Calculated properties

[DFT-PBEsol] Ta-Mo-Mn compound Ta2MoMn (No. 123), Zr-for-Ta substitution, 1 in every 16 substituted: substitution energy = 0.43 eV